DFT results

Task: estimate the vdW-DF result for GaCuHfSc(110) [#216] (film 4.6 angstroms in thickness).
Answer: magnetic moment 0.0 μB per atom

Task: estimate the DFT (r2SCAN) result for FeB4 [P63/mmc].
Answer: DOS within ~0.4 eV of E_F 0.267 states/eV per atom and spin polarisation near the Fermi level -21.49 %

Q: What does WC give for a gallium dopant on a cadmium site (GaCd) in Cd3BeSe4 [#215] (1 out of 12)?
A: The calculated largest energy gap near the Fermi level is 0.839 eV and the calculated HOMO-LUMO gap is 0.000 eV.

Task: estimate the SevenNet-l3i5 (machine-learned potential) result for Ru5Mn3Ta4Hf4 [#215].
Answer: volume 16 A^3/atom

Task: estimate the hybrid DFT (HSE06) result for a neutral platinum monovacancy (VPt) (10-fold site) in Ni5Pt3GeSi3 [#6] (24-atom cell, μ_i = μ_i(pure element)) (remark: doubtful: it includes the strain energy of another functional's geometry).
Answer: E_f 1.7 eV

Task: estimate the DFT (PBEsol) result for Co substituting for Rh in Rh2NiSn [Fm-3m] (1 in 16).
Answer: cell length a 6.095 angstrom, average bond length at the dopant site (8 nearest neighbors) 2.598 angstrom and volume change per atom -0.619 %

Q: What does BLYP give for a slab model of the (11-20) surface of BiSr2I (~10 Å thick, indexed on the ordered crystal's axes)?
A: The electron affinity is 1.9 eV.

Q: What does HSE12 give for AlInSr3Si2(100) [#44] (film 8.5 angstroms in thickness)?
A: The calculated bandgap is 0.0 eV.